Computed values

compound & functional & remark & Al interstitial(cy) migration barrier along [111̄] [eV] \\
\hline
aluminum diffusing along a symmetric Σ3 (112)[11̄0] tilt boundary in FCC iridium & PBEsol & the same calculation in r2SCAN missed its lab check; may depend on the cell's width & 3.04 \\